First-principles data

MgPb2S2Se [C2/m, #12] by PBE -> a-axis lattice constant 7.154 Å, b-axis length 12.51 Å, lattice constant c 4.071 Å
ordered NbSe1.5Te0.5 [P3m1, #156], Se-site Bi (site 3 of 3), with 8.33% bismuth by PBE+D3(BJ) -> a-axis lattice constant 3.468 Å, lattice constant c 12.64 Å, doped-site bond distance d_avg, averaged over the 3 nearest neighbours 2.963 Å, atomic volume change ΔΩ/Ω0 1.131 %
BaAgO2 [Cmcm, #63] by PBE -> a-axis lattice constant 3.906 Å, b-axis length 17.46 Å, lattice constant c 4.372 Å, density 6.175 g/cm^3, average nearest-neighbor distance ⟨dNN⟩ 2.224 Å, minimum interatomic distance 2.096 Å
ordered PdSi0.25Ge0.75 [P21/m, #11] by PBEsol -> a-axis lattice constant 5.719 Å, b-axis length 3.496 Å, lattice constant c 12.40 Å, ∠(a, c) of the conventional cell 90.11 deg